Simulation summary

Ga3Y10As3 in P-62m, neutral Ga on the Y site (Ga(Y)) (8-fold site), 32-atom cell, from the pure elements by MACE-MPA-0 (machine-learned potential) => E_f 0.71 eV